HSE06 on r²SCAN geometries predicts that a Zn atom (bonded to 4 O; 2.52 Å from the defect) at interstitial H (charge -1; as a hydroxyl; nearest metals Ga at 2.4 Å, Zn at 2.5 Å, Zn at 2.5 Å, Zn at 2.7 Å and Zn at 2.7 Å) in a-Ga-Zn-O (cation ratio Ga:Zn = 1:2) (remark: such values missed their lab check; a learned potential made the glass; metals trap two of the electrons, and in HSE06 such forms are almost never as stable as charge +1; includes a lasting rearrangement of the glass; the sign means little, as η is near 1) has a C_Q (e²qQ/h) of ⁶⁷Zn of -24.9 MHz.
r²SCAN gives a Zn atom (bonded to 4 O at 1.91 to 2.06 Å) in amorphous Ga-Zn oxide (Ga:Zn = 1:5) (defect-free, quenched sample 5) (remark: such values missed their lab check; a learned potential made the glass) a C_Q (e²qQ/h) of ⁶⁷Zn of -21.6 MHz and an asymmetry η$_{Q}$ of the quadrupole coupling tensor of 0.57.